Computed values

cubic C (Fd$\bar{3}$m, no. 227), O$_{\mathrm{C}}$–Al$_{\mathrm{C}}$ complex, charge -1, Cs symmetry by HSE06 at r²SCAN's lattice => interatomic distance d_O–C from the defect O, averaged over 2 adjacent C atoms 1.392 angstrom